| crystal | symmetry | system | theory | remark | result |
|---|---|---|---|---|---|
| In$_5$Ga$_2$P$_3$As$_4$ | Cm, No. 8 | neutral In monovacancy (site 2 of 5), supercell size: 42 atoms | AM05 | doubtful: the moment doesn't fit the electron count, so bands are partly filled on this k-mesh | calculated energy gap between occupied and unoccupied states 0.000 eV |
| Zr3PTe14 | P1 | close pair | LDA | - | calculated energy gap between occupied and unoccupied states 0.000 eV |
| InGa$_3$Al$_3$N$_7$ | R3m, No. 160 | neutral Ga monovacancy (site 2 of 3), supercell size: 42 atoms | HSE | - | calculated energy gap between occupied and unoccupied states 0.646 eV; total magnetic moment per cell 3 μB; largest local magnetic moment (spin contribution) 0.623 μB |
| GaAl$_5$As$_5$Sb | P3m1, No. 156 | - | rev-vdW-DF2 | - | calculated energy gap between occupied and unoccupied states 0.168 eV |